First-principles data

1. wurtzite gallium nitride (P6_3mc), Li–H complex (Li(Ga)–H(i)), charge -1, C3v symmetry, local vibrational mode: the highest of 6, mainly a stretch of N-H: r2SCAN meta-GGA proportion of the vibrational mode's kinetic energy localised on the hydrogen of the defect 0.94, mode kinetic energy fraction on N at 1.01 Å from the defect's H 0.06, angle of the mode eigenvector to the crystallographic c axis at the defect's hydrogen atom 0 degrees
2. beta-Si3N4 (P63/m), Mg on Si's site next to interstitial H, charge -1, C1 symmetry, local vibrational mode: the highest of 3 found about its light atoms, mainly a stretch of N-H: r2SCAN meta-GGA (remark: further local modes may be missing) proportion of the vibrational mode's kinetic energy localised on the hydrogen of the defect 0.94, mode kinetic energy fraction on N at 1.04 Å from the defect's H 0.06, angle of the mode eigenvector to the crystallographic c axis at the defect's hydrogen atom 13 degrees
3. 4H-silicon carbide, Al–O complex (Al(Si)–O(C)), 4H polytype, charge -1, C1 symmetry, local vibrational mode: the only one, mainly a stretch of Si-O, in a phonon gap: r2SCAN meta-GGA (remark: the structure may be metastable in r2SCAN) proportion of the vibrational mode's kinetic energy localised on the oxygen of the defect 0.30, fraction of the mode's kinetic energy on a nearby C atom 0.16, kinetic energy fraction of the mode localized on a Si neighbor at 1.71 Å from the defect O 0.14, mode kinetic energy fraction on Al at 1.91 Å from the defect's O 0.02, angle of the mode eigenvector to the crystallographic c axis at the defect's oxygen atom 20 degrees
4. α-alumina (R-3c), C-for-Al substitution, charge +1, C3 symmetry, local vibrational mode: the 2nd highest of 2, mostly of atoms other than the defect's C: r2SCAN meta-GGA fraction of the mode's kinetic energy on an O atom 1.30 Å from the defect's C (largest fraction among 3 such atoms) 0.33, KE(O)/KE(mode) for O at 1.30 Å from defect C (2nd highest ratio of 3 such atoms) 0.33, fraction of the mode's kinetic energy on an O atom 1.30 Å from the defect's C (3rd largest fraction among 3 such atoms) 0.33
5. InGaZnO4 (IGZO) (P2/m), Al–O complex (Al(Ga)–O(i)), Ga and Zn ordered in rows, charge +2, C1 symmetry, local vibrational mode: the 2nd highest of 5: r2SCAN meta-GGA proportion of the vibrational mode's kinetic energy localised on the aluminum of the defect 0.36, fraction of the mode's kinetic energy on an O atom 1.77 Å from the defect's Al (larger fraction of 2 such atoms) 0.29, KE(O)/KE(mode) for O at 1.77 Å from defect Al (lower ratio of 2 such atoms) 0.25
6. monoclinic hafnium oxide, N-for-O substitution, charge +4, at a 3-fold site of O, C1 symmetry, local vibrational mode: the 2nd highest of 2, an asymmetric O-N-O stretch: r2SCAN meta-GGA proportion of the vibrational mode's kinetic energy localised on the nitrogen of the defect 0.60, mode kinetic energy fraction on O at 1.37 Å from the defect's N 0.21, mode kinetic energy fraction on O at 1.36 Å from the defect's N 0.13
7. diamond cubic Si (Fd-3m), Au on Si's site next to N on Si's site, charge -1, Cs symmetry, local vibrational mode: the highest of 2: r2SCAN meta-GGA proportion of the vibrational mode's kinetic energy localised on the nitrogen of the defect 0.78, squared amplitude of the normalised mass-weighted eigenvector on a Si atom 1.84 Å from the defect N, larger of 2 such values 0.10, kinetic energy fraction of the mode localized on the smaller contributor of the 2 Si neighbors at 1.84 Å from the defect N 0.08, vibration angle of the defect's N atom from a ⟨110⟩ direction 6 degrees
8. monoclinic zirconia, C–Nb complex (C(O)–Nb(Zr)), charge -1, at a 4-fold site of O, C1 symmetry, local vibrational mode: the only one, mainly a stretch of Nb-C: r2SCAN meta-GGA proportion of the vibrational mode's kinetic energy localised on the carbon of the defect 0.81, kinetic energy fraction of the mode localized on a Nb neighbor at 1.93 Å from the defect C 0.03